First-principles data

[GLLB-SC] beryllium selenide (BeSe) in P-3m1: electron effective mass m* = 0.48 m0
[PET-OMat-S (machine-learned potential)] niobium aluminum gallium carbide (Nb6AlGaC2) in Amm2, +2% biaxial strain in the (010) plane: cell volume per atom = 15.5 Å3/atom
[G0W0+BSE] ordered Mo0.75W0.25O3 in Cm, +3% biaxial strain in the (001) plane, other dimensions held: binding energy Eb of the lowest-energy direct exciton = 0.901 eV, index of refraction n at a wavelength of 589 nm accounting for electron-hole attraction = 2.280
[DFT (LDA)] BaSiN2O8 in C2/m: calculated minimum direct band gap = 3.760 eV